DFT results

Task: estimate the DFT (r2SCAN) result for ordered Ba₁.₅Sr₀.₅MgS₂Br₂ (Amm2).
Answer: energy of mixing from Ba2MgS2Br2 and Sr2MgS2Br2 in the I4/mmm structure 1.404 meV/atom

Task: estimate the DFT (PBEsol) result for BaSrMgS₂Br₂ (Cmcm).
Answer: energy of mixing from Ba2MgS2Br2 and Sr2MgS2Br2 in the I4/mmm structure 3.517 meV/atom